Calculated properties

r²SCAN run on CsNa2Bi in P-3m1, no. 164, neutral missing Na atom (v_Na) (6-fold site), 32 atoms/cell finished: average outward relaxation of the first-neighbor shell around the defect = -0.225 angstrom, greatest distance moved by any host atom = 0.570 angstrom
r²SCAN+SOC run on ordered Hf0.75Ti0.25S2 in R-3m, no. 166 (remark: doubtful: it includes the strain energy of another functional's geometry) finished: formation energy = -1.73 eV atom⁻¹
HISS+SOC run on Ge5Si9C2 in Pm finished: computed electronic gap between occupied and empty levels = 0.030 eV
MACE-MPA-0+D3(BJ) (machine-learned potential) run on Hg3InGa2Te3I3 in P31m finished: mean atomic volume = 33.8 Å³/atom
LDA run on Sc3ZnAl2 in P4/mmm, (101) surface, 12.5 Å film finished: WF = 3.79 eV
r²SCAN run on La4Zn3Si5 in P-6m2, no. 187, Cu replacing Zn (Cu_Zn) (site 1 of 2), on 1 of 9 sublattice sites finished: lattice parameter a = 4.188 angstrom, unit-cell edge length c = 17.52 angstrom, ⟨d⟩ from the doped site to its 3 NNs = 2.376 angstrom, change in cell volume per atom = -0.319 %
r²SCAN run on Be2HgZn3S6 in C2, (100) surface, 5.6 Å film finished: valence band maximum below the vacuum level = 6.34 eV
HSE run on Ti3O4 in I4/mmm, no. 139, N replacing O (N_O) (4-fold site), on 1 of 20 sublattice sites (remark: doubtful: the cells may differ in a second way, such as a distortion that only some of them made, so their differences needn't come from the stated change) finished: average DOS within approximately ±0.4 eV of the Fermi level = 0.208 states/eV per atom
mBEEF run on ordered In0.4Al0.6As in Cm, no. 8 (remark: doubtful: it includes the strain energy of another functional's geometry) finished: formation energy = -0.52 eV atom⁻¹
OFR2 run on Ti2As in P31m, no. 157 finished: average DOS within approximately ±0.4 eV of the Fermi level = 0.976 states/eV per atom
r²SCAN run on InGaNAs in Pmc2_1, no. 26 finished: computed electronic gap between occupied and empty levels = 0.000 eV
HSE12 run on Hf3PtS8 in P2/m, no. 10, ultrathin sheet, 1-layer finished: computed bandgap = 2.31 eV
PET-OMat-S (machine-learned potential) run on MgSc5 in P-6m2, no. 187, Mn replacing Sc (Mn_Sc) (site 1 of 3), on 1 of 20 sublattice sites finished: energy of substitution = 0.49 eV
r²SCAN run on CsCrSe2 in R-3m, no. 166, P replacing Se (P_Se), on 1 of 14 sublattice sites finished: lattice parameter a = 3.899 angstrom, unit-cell edge length c = 23.98 angstrom, ⟨d⟩ from the doped site to its 3 NNs = 2.426 angstrom, change in cell volume per atom = -0.472 %
HSE run on CsVMo2O8 in P-3, no. 147, Nb replacing Mo (Nb_Mo), on 1 of 6 sublattice sites finished: net spin magnetisation per cell = 5 μ_B, highest spin magnetic moment among all atomic sites = 1.548 μ_B
HSE run on TaSiTe in P4/nmm, no. 129 finished: average DOS within approximately ±0.4 eV of the Fermi level = 0.356 states/eV per atom
HSE06+D3(BJ) run on In2AlGaSe3Te in Pm, no. 6 finished: ΔE_mix vs. Pm In2Ga2Se3Te and Pm In2Al2Se3Te = -3.529 meV atom⁻¹
r²SCAN run on hexagonal YGaO3 in P6_3cm, no. 185, Be replacing Ga (Be_Ga), on 1 of 6 sublattice sites finished: computed largest eigenvalue gap in the neighborhood of the Fermi level = 3.035 eV, computed electronic gap between occupied and empty levels = 0.699 eV
GGA-PBEsol run on Sr2Ag4In3Al in P-4m2, neutral In-on-Ag antisite (site 1 of 3), 30-atom cell finished: average DOS within approximately ±0.4 eV of the Fermi level = 0.477 states/eV per atom
HSE run on CaMgPt2Al, slab model of the (100) surface, film thickness ~10 Å (remark: doubtful) finished: average DOS within approximately ±0.2 eV of the Fermi level = 0.343 states/eV per atom
HSE run on Pb2HgO2Cl2 in C2/m, (110) surface, 7.3 Å film finished: surface energy = 0.21 J/m²
HSE03 run on CoNi3Cu2 in Pmn2_1, no. 31, (1 0 0)-oriented surface, 3.7 Å slab finished: total magnetic moment per atom = 0.79 Bohr magnetons per atom
r²SCAN run on Y2NiZn in Fm-3m finished: lattice parameter a = 6.927 angstrom
r²SCAN run on Mg6YAg4 in P-6m2, no. 187 finished: lattice parameter a = 8.560 angstrom, unit-cell edge length c = 3.670 angstrom
TM run on W3VS6Se2 in Imm2, no. 44, neutral S-on-Se antisite defect (S_Se), 24 atoms/cell finished: average DOS within approximately ±0.4 eV of the Fermi level = 0.304 states/eV per atom
LDA run on HfCrS2Te2 in P2/m, no. 10, ultrathin sheet, 2-layer finished: total magnetic moment per atom = 0.41 Bohr magnetons per atom
r²SCAN run on Bi2S3 in P-1, Ti substituting for Bi (site 2 of 3), 1 in 12 finished: net spin magnetisation per cell = 1 μ_B, highest spin magnetic moment among all atomic sites = 0.858 μ_B
r²SCAN+D3(BJ)+SOC run on dihafnium nitride (Hf2N) in Pnnm, no. 58, (0 1 0)-oriented surface, 13.6 Å slab finished: average DOS within approximately ±0.2 eV of the Fermi level = 0.583 states/eV per atom
r²SCAN run on MgHg4STe4 in Imm2, no. 44, (0 1 0)-oriented surface, 9.1 Å slab finished: average distance from each atom to its closest neighbor = 2.678 angstrom, geometric slab thickness excluding atomic radii = 7.979 angstrom, minimum nearest-neighbour distance = 2.442 angstrom
LDA+U run on h-tungstia in P6/mmm, no. 191, Cu replacing W (Cu_W), 11.1% Cu substitution (remark: doubtful: the moment doesn't fit the electron count, so bands are partly filled on this k-mesh) finished: net spin magnetisation per cell = 3.877 μ_B, highest spin magnetic moment among all atomic sites = 0.980 μ_B
r²SCAN run on Pt4NiAg in P4/mmm, no. 123, (1 0 1)-oriented surface, 8.0 Å slab finished: average DOS within approximately ±0.2 eV of the Fermi level = 0.805 states/eV per atom, spin polarisation of the electronic states near the Fermi level = -15.99 %, highest spin magnetic moment among all atomic sites = 1.234 μ_B
HSE run on Hf2ZrS2Se4, neutral missing Hf atom (v_Hf) in a sheet, 27 atoms/cell (remark: doubtful: the cell, or its vacuum, may be too small for this result) finished: computed largest eigenvalue gap in the neighborhood of the Fermi level = 1.272 eV